DFT results

We ran LDA on tetragonal cesium strontium antimonide CsSrSb (P4/nmm) and found that its harmonic average of the effective mass of holes over crystal directions is 1.005 m0.